First-principles data

Crystal; Space group; Case; Functional; Remark; Result
HfO8SiZr2; Cmmm, no. 65; -; DFT (PBE); -; m_h* (harmonic average over directions) 2.309 m_e
Al3O6Y; C2/m, no. 12; -2.4% biaxial strain in the (001) plane; r2SCAN meta-GGA; doubtful; "m_h* (harmonic average over directions) 1.290 m_e; E(ε) − E(0) 15.70 meV/atom"